Calculated properties

[RPBE on r2SCAN geometries] cubic Ni3Si (space group Pm-3m, cubic), beryllium impurity atoms dissolved, rich limits from the elemental reference phases or the onset of spontaneous vacancy formation, neglecting secondary compound phases (remark: the same calculation in r2SCAN missed its lab check; this route is in doubt): equilibrium activation energy for diffusion by the Ni vacancy mechanism, relative to its most stable site (Ni-rich limit) = 2.67 eV, Q (V_Ni mechanism, equilibrium, Si-rich, from the most stable site) = 1.72 eV
[RPBE on r2SCAN geometries] orthorhombic Ni2Si (space group Pnma, orthorhombic), beryllium impurity atoms dissolved, rich limits from the elemental reference phases or the onset of spontaneous vacancy formation, neglecting secondary compound phases (remark: the same calculation in r2SCAN missed its lab check): equilibrium activation energy for diffusion by the Ni vacancy mechanism, relative to its most stable site (Ni-rich limit) = 4.02 eV, Q (V_Ni mechanism, equilibrium, Si-rich, from the most stable site) = 1.22 eV
[DFT (r2SCAN)] trigonal Al3Ni2 (space group P-3m1, trigonal), ruthenium impurity atoms dissolved, rich limits from the elemental reference phases or the onset of spontaneous vacancy formation, neglecting secondary compound phases (remark: this method missed its lab check; this route is in doubt): equilibrium activation energy for diffusion by the Ni vacancy mechanism, relative to its most stable site (Ni-rich limit) = 4.61 eV, Q (V_Al mechanism, equilibrium, Ni-rich, from the most stable site) = 3.69 eV, Q (V_Ni mechanism, equilibrium, Al-rich, from the most stable site) = 3.01 eV, equilibrium activation energy for diffusion by the Al vacancy mechanism, relative to its most stable site (Al-rich limit) = 7.42 eV
[optB86b-vdW on r2SCAN geometries] NiSi (space group Pnma), dissolved Os, rich limits set by the pure elements or spontaneous vacancies, ignoring other compounds (remark: the same calculation in r2SCAN missed its lab check): equilibrium activation energy for diffusion by the Ni vacancy mechanism, relative to its most stable site (Ni-rich limit) = 4.88 eV, Q (V_Ni mechanism, equilibrium, Si-rich, from the most stable site) = 3.90 eV